First-principles data

LiAlF4 (Cccm)
functional: r2SCAN+rVV10
E_f: -3.66 eV per atom

Zn₂SCl₂ (I4̄m2)
functional: r2SCAN+D4
E_f: -1.24 eV per atom